* ordered Zr0.5Hf0.5N (P4/mmm, No. 123), neutral V_Hf, 32-atom cell: PBE density of electronic states g(E) within roughly 0.4 eV on either side of the Fermi level 0.295 states/eV per atom
* BaSi (Cmcm), (001) surface, 10.2 Å film: rSCAN DOS at the Fermi level 0.520 states/eV per atom
* TiSnSe4 (Pmn21, No. 31), 2D sheet, 1 layer: rVV10 energy of cleavage 0.38 J/m2
* perovskite KMgF3 (Pm-3m), Ag substituting for K, 1 in 7: LDA calculated widest DOS gap near the Fermi level E_F 4.094 eV, calculated energy gap between occupied and unoccupied states 4.094 eV
* Mg2CdZnO4 (P4mm, No. 99): HSE06@PBE calculated minimum direct band gap 3.192 eV
* (010)-oriented TiPdSi2 surface (Pmc21, No. 26), 4.8 Å film: PBEsol VBM depth below vacuum 4.76 eV
* ordered KBr0.75Cl0.25 (Im-3m, No. 229), O_Br, 1 in 12: r²SCAN0 calculated energy gap between occupied and unoccupied states 4.959 eV, net spin magnetic moment per cell 1 μB, maximum site-projected spin moment 0.972 μB
* ordered Ge0.25Si0.75O2 (C2, No. 5), neutral V_O (site 2 of 4), 24-atom cell, from the pure elements: PBEsol (remark: doubtful: it includes the strain energy of another functional's geometry) E_form 4.03 eV
* titanium disilicide (TiSi2), thin film exposing the (001) face, about 7 Å thick, with Al for the outermost Si: PBE mean distance to the closest neighbouring atom 2.550 Å, thickness t measured between outermost atomic centres 5.950 Å, nearest-neighbor distance between a substituted site and the rest of the film 2.564 Å
* Na3Ta2SbO9 (P-3m1): SevenNet-l3i5 (machine-learned potential) average volume per atom 12.5 Å³/atom
* RuRh2Al3 (P-3m1, No. 164): PBE calculated density 7.975 g/cm^3, mean distance to the closest neighbouring atom 2.591 Å, length of lattice vector a 4.239 Å, lattice parameter c 5.189 Å, mean interatomic distance between ruthenium and its 8 nearest neighbouring atoms 2.591 Å, mean interatomic distance between rhodium and its 8 nearest neighbouring atoms 2.598 Å
* niobium tetratelluride (NbTe4) (P4/mcc, No. 124), (110) slab, 18.7 Å film: PBEsol calculated electronic band gap 0.00 eV; vs experiment: bulk NbTe4 (P4/mcc): band gap 0 eV (metallic, no gap)
* ferroelectric orthorhombic hafnium(IV) oxide, neutral V_Hf, 24-atom cell: r²SCAN (remark: doubtful) calculated widest DOS gap near the Fermi level E_F 3.579 eV, calculated energy gap between occupied and unoccupied states 0.140 eV; vs experiment: undoped HfO2 (phase not stated): band gap 5.93 eV
* Cd2ZrTiO6 (R3, No. 146): MACE-MPA-0 (machine-learned potential) Voigt–Reuss–Hill shear modulus 36.97 GPa, E_VRH 98.93 GPa, Γ-point frequency of the computational cell's topmost phonon branch 673.3 1/cm, energy relative to the composition-weighted average of CdZrO3 and CdTiO3 in their R32 forms -2.961 meV per atom, ν_H 0.338, longitudinal acoustic velocity (polycrystalline average) 5.138 km/s
* WTeMo2O12 (P4): PBEsol E_form -1.72 eV/atom
* zinc-blende SiGe (F-43m), Bi substituting for Ge, 1 in 16: r²SCAN (remark: doubtful) net spin magnetic moment per cell 0.333 μB, maximum site-projected spin moment 0.011 μB
* (001)-oriented scheelite-type lead tungsten oxide surface, 9.0 Å film: PBE E_vac − E_CBM 3.88 eV
* (110)-oriented CsKS surface (F-43m, No. 216), 8.2 Å film: HSE06@PBE E_vac − E_CBM 1.45 eV
* WMoS3Te (P3m1), Sb substituting for W, 1 in 4: rev-vdW-DF2 substitution energy E_sub 4.36 eV
* (110)-oriented L10 NiFe surface, 7.1 Å film: PBE work function 4.57 eV
* ordered PdSe1.25S0.75 (R3, No. 146): PET-OMAD-S (machine-learned potential) elastic-constant Debye temperature T_D 208.6 K
* Ga2Al3As2Sb3 (Cm), (010) surface, 8.5 Å film: PBE mean distance to the closest neighbouring atom 2.557 Å, vertical distance between the film's topmost and bottommost nuclei 7.244 Å, minimum interatomic distance 2.455 Å
* (11-20)-oriented ordered Mg0.2Zn0.8S surface (R3m, No. 160), 5.8 Å film: r²SCAN E_vac − E_CBM 3.10 eV
* (110)-oriented rock salt sodium bromide surface, 6.3 Å film: PBEsol mean distance to the closest neighbouring atom 2.911 Å, vertical distance between the film's topmost and bottommost nuclei 4.195 Å, minimum interatomic distance 2.860 Å
* β-FeB (Pnma), (001) surface, 6.0 Å film: LDA net magnetization 0.93 μ_B/atom
* Mg3Sb2 (P-3m1), neutral Sb vacancy, 45-atom cell: r²SCAN calculated widest DOS gap near the Fermi level E_F 0.570 eV, calculated energy gap between occupied and unoccupied states 0.000 eV; vs experiment: undoped Mg3Sb2 (hexagonal, P-3m1): band gap 0.82 eV
* Bi2Te3 (R-3m), sheet, 1 layer: r²SCAN+D4 VBM depth below vacuum 5.60 eV; vs experiment: Bi2Te3 (R-3m): ionisation energy 5.3 eV (photoemission threshold)
* ZrTiSe4, sheet: PBEsol work function 5.34 eV
* InTe, (001) film, about 9 Å thick, with Ga for the outermost In: RPBE (remark: doubtful) work function 4.24 eV
* (100)-oriented CaCo2P2 surface (I4/mmm, No. 139), 7.6 Å film: r²SCAN net magnetization 0.00 μ_B/atom
* ordered Ta0.4Nb0.6P (P-6m2, No. 187), neutral V_P (site 2 of 3), 30-atom cell: PBEsol average outward displacement of the defect's nearest neighbors -0.013 Å, maximum host-atom displacement 0.043 Å
* Cu2S (P43212), P substituting for S, 25% P: mBJ calculated widest DOS gap near the Fermi level E_F 0.796 eV, calculated energy gap between occupied and unoccupied states 0.000 eV; vs experiment: undoped Cu2S (chalcocite, orthorhombic): band gap 1.2 eV (direct)